DFT results

- β-trisilicon tetranitride, Ge–vacancy complex (Ge_Si–V_N), charge 0, spin 1/2, on the N site with 3 Si at a mean 1.73 Å, about Cs symmetry, nucleus: N with 3 Si at 1.74 to 1.75 Å, 1.74 Å from the atom with the most spin: DD-PBE0 on HSE06 geometries a_iso(¹⁴N) 13.0 MHz, nitrogen-14 anisotropic hyperfine parameter (A∥ − a)/2 1.18 MHz, ¹⁴N quadrupole coupling constant e²qQ/h -2.37 MHz, Voronoi spin population of the atom 0.024 electrons
- disilicon dinitride oxide (space group Cmc2_1, no. 36), B–H complex (B_Si–H_i), charge +1, spin 1/2, about C1 symmetry, nucleus: N with 1 B at 1.64 Å and 2 Si at 1.80 to 1.82 Å, with the most spin: r²SCAN on HSE06 geometries (remark: in a test radical the isotropic part was over 25% off the all-electron value) a_iso(¹⁴N) 43.7 MHz, nitrogen-14 anisotropic hyperfine parameter (A∥ − a)/2 32.4 MHz
- wurtzite aluminium nitride (space group P6_3mc, no. 186), H–N complex (H_i–N_i), charge -1, spin 1/2, about Cs symmetry, nucleus: N with 4 Al at 1.76 to 1.94 Å and 1 N at 2.00 Å, part of the defect and with the most spin: r²SCAN on HSE06 geometries (remark: this charge is never the stable one; in a test radical the isotropic part was over 25% off the all-electron value) a_iso(¹⁴N) 47.1 MHz, nitrogen-14 anisotropic hyperfine parameter (A∥ − a)/2 32.4 MHz
- wurtzite gallium(III) nitride (space group P6_3mc, no. 186), Fe–H complex (Fe_Ga–H_i), charge +1, spin 5/2, about C3v symmetry, nucleus: N with 4 Ga at 2.01 to 2.08 Å and 1 Fe at 2.21 Å, 2.21 Å from the atom with the most spin: r²SCAN on HSE06 geometries (remark: in a test radical the isotropic part was over 25% off the all-electron value) a_iso(¹⁴N) 7.43 MHz, nitrogen-14 anisotropic hyperfine parameter (A∥ − a)/2 1.01 MHz